First-principles data

According to DD-r2SCAN, interstitial Ru (Ru_i) in m-HfO2 (spin magnetic moments of 1 and 2 μB in charge states +3 and +2, respectively) (remark: the spin is unsure) has a mass-weighted displacement ΔQ between the charge states (+3/+2) of 4.02 amu^½ Å and a largest displacement of an atom between the charge states (+3/+2) of 0.47 Å.
At the HISS level, interstitial H next to interstitial O in beta-Si3N4 (P63/m) (net spin 1 μB at charge -2 and 0 μB at charge -3, in a metastable form at charge -3) (remark: one charge is never the lowest (negative U); the pair isn't bound at some charges) shows a mass-weighted displacement ΔQ between the charge states (-2/-3) of 2.62 amu^½ Å and a largest displacement of an atom between the charge states (-2/-3) of 0.25 Å.
According to HISS, Ga on the N site (GaN) in wurtzite GaN (P6_3mc) (spin magnetic moments of 0 and 1 μB in charge states +4 and +3, respectively) (remark: one charge is never the lowest (negative U); an unsure charge correction) has a mass-weighted displacement ΔQ between the charge states (+4/+3) of 2.49 amu^½ Å and a largest displacement of an atom between the charge states (+4/+3) of 0.17 Å.
According to HSE06 hybrid DFT, interstitial Au (Au_i) in 4H-SiC (spin-polarized, total moment 0 μB at charge state +1 and 1 μB at charge state 0, not the lowest-energy structure but a metastable one at charge state +1) (remark: one charge is never the lowest (negative U)) has a mass-weighted displacement ΔQ between the charge states (+1/0) of 3.48 amu^½ Å and a largest displacement of an atom between the charge states (+1/0) of 0.26 Å.